{"formula": "L12 PtCu₃", "case": "Fe incorporated on the Pt sublattice (Fe_Pt), 11.1% Fe doping", "xc": "DFT (LDA)", "DOS within ~0.4 eV of E_F [states/eV per atom]": 0.484, "spin polarization near the Fermi level [%]": -25.16, "net μ_spin per cell [μB]": 3.576, "maximum spin magnetic moment on a single atom [μB]": 2.719}
{"formula": "Mn₅FePt₂Ni₈", "sg": "P1̄", "xc": "DFT-PBEsol", "DOS within ~0.4 eV of E_F [states/eV per atom]": 1.211, "spin polarization near the Fermi level [%]": 13.26, "maximum spin magnetic moment on a single atom [μB]": 3.245, "energy of mixing ΔE_mix (reference states: Fe₃PtNi₄ and Mn₃PtNi₄, both in space group C2/m) [meV/atom]": 5.714}
{"formula": "Zr₃Ti₃NiSb₂", "sg": "P31m", "case": "neutral antisite Sb on the Ti sublattice (Sb_Ti), 27-site supercell", "xc": "DFT-PBEsol", "DOS within ~0.4 eV of E_F [states/eV per atom]": 0.870}
{"formula": "TaMnGe", "sg": "P6̄2m", "case": "Nb incorporated on the Ta sublattice (Nb_Ta), 1 of 9 replaced", "xc": "DFT (r2SCAN)", "DOS within ~0.4 eV of E_F [states/eV per atom]": 0.695, "spin polarization near the Fermi level [%]": -20.38, "net μ_spin per cell [μB]": 25.31, "maximum spin magnetic moment on a single atom [μB]": 3.100}
{"formula": "MoRu₂", "sg": "P3m1", "xc": "DFT-PBEsol", "DOS within ~0.4 eV of E_F [states/eV per atom]": 0.923}
{"formula": "Ba₃Zn₃Ga", "sg": "P1̄", "xc": "r2SCAN+SOC", "DOS within ~0.4 eV of E_F [states/eV per atom]": 0.789}
{"formula": "Co₅CuAl₆", "sg": "Cmmm", "xc": "BLYP", "DOS within ~0.4 eV of E_F [states/eV per atom]": 0.554, "maximum spin magnetic moment on a single atom [μB]": 0.004}
{"formula": "HfCo₄Ga₃", "sg": "P4/mmm", "xc": "DFT-PBEsol", "DOS within ~0.4 eV of E_F [states/eV per atom]": 0.667}
{"formula": "ZrNi₈Zn₃", "sg": "P3m1", "case": "neutral antisite Zr on the Ni sublattice (Zr_Ni) (site 2 of 4), 36-site supercell", "xc": "hybrid DFT (HSE06)", "DOS within ~0.4 eV of E_F [states/eV per atom]": 0.501}
{"formula": "TiV₂MoN₄", "sg": "P3m1", "case": "neutral vacancy on the vanadium sublattice (v_V) (site 2 of 2), 32-site supercell", "xc": "hybrid DFT (HSE06)", "DOS within ~0.4 eV of E_F [states/eV per atom]": 0.189}
{"formula": "Ca₃Zn₂Ga₉", "sg": "C2/m", "case": "Hg incorporated on the Ga sublattice (Hg_Ga) (12-fold site), 1 of 18 replaced", "xc": "DFT-PBEsol", "DOS within ~0.4 eV of E_F [states/eV per atom]": 0.329}
{"formula": "Sr₂Pd₄CuGa₃", "sg": "P4̄m2", "xc": "hybrid DFT (HSE06)", "DOS within ~0.4 eV of E_F [states/eV per atom]": 0.382}